* the aqueous cleavage of the Si-N bond of Si(OH)3-NH2 (a cluster model of silicon nitride) by OH⁻, no further explicit waters, etchant at 1 mol/L, associative path: ωB97M-V/SMD//B3LYP-D4 (remark: this method missed its lab check; with so few waters the separated reactants lie too high, so the etchant seems too reactive) E_elec(RC) rel. to isolated reactants -76.7 kJ/mol, ΔE‡_el (separated reactants → TS1, Si-O bond formation) -6.8 kJ/mol, electronic energy of the intermediate adduct with respect to the isolated reactants -70.3 kJ/mol, ΔE_elec of the Si–N bond-breaking transition state TS2 vs. separated reactants -66.2 kJ/mol, electronic energy of the post-reaction complex with respect to the separated reactants -118.9 kJ/mol
* the aqueous cleavage of the Si-H bond of Si(OSiH3)3-H (a cluster model of silicon's native oxide) by HF2⁻, 3 further explicit waters, etchant at 1 mol/L, associative path: ωB97M-V/SMD//B3LYP-D4 (remark: this method missed its lab check) E_elec(RC) rel. to isolated reactants -23.0 kJ/mol, electronic energy of the first transition state relative to the separated reactants (Si-F forms and Si-O forms) 5.1 kJ/mol, ΔE_elec of the first intermediate (adduct) vs. separated reactants -18.8 kJ/mol, ΔE_elec of the Si–O bond-breaking transition state TS2 vs. separated reactants -11.2 kJ/mol, electronic energy ΔE of intermediate 2 (adduct) referenced to the free reactants -41.2 kJ/mol, electronic energy of the third transition state relative to the separated reactants (Si-H breaks and H transfer) 13.2 kJ/mol